At the DFT (r2SCAN) level, Y9Pt13 (C2/m) shows a first-neighbor distance r(Y–Pt) of 2.83 Å and a closest Pt–Pt contact distance of 2.88 Å.